Q: What does HSE give for Pd on Al's site in Ga7AlAs8 in F-43m (an ordered alloy)?
A: The zero-phonon line (ZPL) for electron capture at q = 0 is 0.88 eV, the Franck-Condon shift d_FC for capture of an electron by a center of charge 0 is 0.10 eV, the ⟨ħω⟩ (e⁻ capture, initial q = 0) is 24 meV, the lower bound on the Huang–Rhys factor S for electron capture in charge state 0 is 4.2, the classical electron capture barrier ΔE_b (initial charge 0) is 1.47 eV and the photoluminescence peak energy for radiative recombination of a conduction-band electron with the defect in charge state 0 is 0.77 eV.

Task: estimate the DD-RSH-CAM result for interstitial Pd in InAl7N8 (indium aluminum nitride) in Cm, #8 (ordered alloy) (remark: a lower state may be missing; this method missed its lab check on levels).
Answer: zero-phonon line (ZPL) for electron capture at q = +1 3.10 eV, Franck-Condon shift d_FC for capture of an electron by a center of charge +1 0.95 eV, photoluminescence peak energy for radiative recombination of a conduction-band electron with the defect in charge state +1 2.15 eV and photoluminescence linewidth at room temperature for recombination of a conduction-band electron with the defect in charge state +1 0.63 eV

Q: What does DD-RSH-CAM give for Er on Mg's site in rutile MgF2 in P42/mnm (remark: a lower state may be missing; this method missed its lab check on levels)?
A: The zero-phonon energy for hole capture at a centre of charge 0 is 12.27 eV, the relaxation energy for hole capture in charge state 0 is 1.65 eV, the average phonon energy ⟨ħω⟩ for hole trapping at a defect of charge 0 is 58 meV, the Huang–Rhys factor (lower bound) for hole capture in the 0 charge state is 28.2, the classical hole capture barrier (q = 0) is 17.09 eV and the PL peak position for radiative hole capture by the 0 charge state is 10.62 eV.

Task: estimate the r2SCAN with HSE06 band edges result for Hf-site Cu in hafnium silicate in I41/amd, #141 (remark: an unsure finite-size correction; this method missed its lab check on levels).
Answer: zero-phonon energy for hole capture at a centre of charge -3 5.10 eV, relaxation energy for hole capture in charge state -3 0.87 eV, average phonon energy ⟨ħω⟩ for hole trapping at a defect of charge -3 79 meV, Huang–Rhys factor (lower bound) for hole capture in the -3 charge state 11.0, classical hole capture barrier (q = -3) 5.18 eV and luminescence band width at room temperature for capture of a hole by the defect with charge -3 0.65 eV

Q: What does r2SCAN+rVV10 with HSE06 band edges give for Hf-site Ag in 1T-hafnium disulfide in P-3m1, #164 (remark: a lower state may be missing)?
A: The zero-phonon energy for hole capture at a centre of charge -2 is 0.94 eV, the relaxation energy for hole capture in charge state -2 is 0.48 eV, the average phonon energy ⟨ħω⟩ for hole trapping at a defect of charge -2 is 22 meV, the Huang–Rhys factor (lower bound) for hole capture in the -2 charge state is 21.2, the classical hole capture barrier (q = -2) is 0.11 eV and the luminescence band width at room temperature for capture of a hole by the defect with charge -2 is 0.38 eV.

Task: estimate the DD-RSH-CAM result for interstitial Pt in Ga3AlP4 in P-43m (an ordered alloy) (remark: a lower state may be missing; this method missed its lab check on levels).
Answer: zero-phonon line (ZPL) for electron capture at q = +1 1.86 eV, Franck-Condon shift d_FC for capture of an electron by a center of charge +1 0.30 eV, ⟨ħω⟩ (e⁻ capture, initial q = +1) 27 meV, lower bound on the Huang–Rhys factor S for electron capture in charge state +1 11.2, classical electron capture barrier ΔE_b (initial charge +1) 2.01 eV and photoluminescence peak energy for radiative recombination of a conduction-band electron with the defect in charge state +1 1.56 eV

Q: What does HSE give for C-site Mo in silicon carbodiimide nitride in Aea2, #41?
A: The zero-phonon energy for hole capture at a centre of charge -1 is 3.09 eV, the relaxation energy for hole capture in charge state -1 is 1.47 eV, the average phonon energy ⟨ħω⟩ for hole trapping at a defect of charge -1 is 83 meV, the classical hole capture barrier (q = -1) is 0.45 eV, the PL peak position for radiative hole capture by the -1 charge state is 1.62 eV and the luminescence band width at room temperature for capture of a hole by the defect with charge -1 is 0.86 eV.

Q: What does DD-RSH-CAM give for Zn-site Cu in Zn4SeS3 in P-43m, #215 (ordered alloy) (remark: this method missed its lab check on levels)?
A: The zero-phonon energy for hole capture at a centre of charge -1 is 2.11 eV, the relaxation energy for hole capture in charge state -1 is 0.27 eV, the average phonon energy ⟨ħω⟩ for hole trapping at a defect of charge -1 is 30 meV, the Huang–Rhys factor (lower bound) for hole capture in the -1 charge state is 8.8, the classical hole capture barrier (q = -1) is 3.21 eV and the PL peak position for radiative hole capture by the -1 charge state is 1.84 eV.

Q: What does r2SCAN+rVV10 with HSE06 band edges give for As on Se's site in MgZnSe2 in P-4m2 (an ordered alloy) (remark: this method missed its lab check on levels)?
A: The zero-phonon line (ZPL) for electron capture at q = 0 is 1.71 eV, the Franck-Condon shift d_FC for capture of an electron by a center of charge 0 is 0.47 eV, the ⟨ħω⟩ (e⁻ capture, initial q = 0) is 29 meV, the lower bound on the Huang–Rhys factor S for electron capture in charge state 0 is 16.3, the classical electron capture barrier ΔE_b (initial charge 0) is 0.83 eV and the photoluminescence linewidth at room temperature for recombination of a conduction-band electron with the defect in charge state 0 is 0.38 eV.

Task: estimate the r2SCAN+rVV10 with HSE06 band edges + a polaron self-interaction correction result for Cd-site As in cadmium telluride.
Answer: zero-phonon energy for hole capture at a centre of charge 0 1.10 eV, relaxation energy for hole capture in charge state 0 0.66 eV, average phonon energy ⟨ħω⟩ for hole trapping at a defect of charge 0 11 meV, Huang–Rhys factor (lower bound) for hole capture in the 0 charge state 60.3 and classical hole capture barrier (q = 0) 0.07 eV

Task: estimate the HSE result for interstitial Ag in FeSi-type ruthenium monosilicide (remark: an unsure finite-size correction; a lower state may be missing; the guest may have taken a host atom's site; a charge may not be stable; this method missed its lab check on levels).
Answer: zero-phonon line (ZPL) for electron capture at q = +1 0.41 eV, Franck-Condon shift d_FC for capture of an electron by a center of charge +1 0.05 eV, photoluminescence peak energy for radiative recombination of a conduction-band electron with the defect in charge state +1 0.36 eV and photoluminescence linewidth at room temperature for recombination of a conduction-band electron with the defect in charge state +1 0.12 eV

Task: estimate the r2SCAN with HSE06 band edges result for interstitial Cr in Aurivillius-phase strontium bismuth tantalate in Cmc21, #36 (remark: a lower state may be missing).
Answer: zero-phonon line (ZPL) for electron capture at q = +5 1.92 eV, Franck-Condon shift d_FC for capture of an electron by a center of charge +5 1.05 eV, ⟨ħω⟩ (e⁻ capture, initial q = +5) 74 meV, classical electron capture barrier ΔE_b (initial charge +5) 0.18 eV and photoluminescence linewidth at room temperature for recombination of a conduction-band electron with the defect in charge state +5 0.69 eV